First-principles data

Calculations on intermetallic Ta2Al3Sn (Fmmm) with rVV10 yield a density of electronic states g(E) within roughly 0.2 eV on either side of the Fermi level of 0.351 states/eV per atom. Calculations on calcium selenate (CaSeO4) (I-4) with HSE06+BSE yield an exciton binding energy (lowest direct state) of 3.232 eV, a lowest bright exciton energy of 4.748 eV and a 589 nm refractive index with excitonic contributions included of 1.518. Calculations on Ca2GaNbO6 (calcium gallium niobium oxide) (I4/m) with DFT (LDA) yield a calculated band gap of 3.83 eV. Calculations on TiMoSi4 (titanium molybdenum silicide) (P4/mmm) with DFT (LDA) yield an atomic volume of 13.3 Å³ per atom.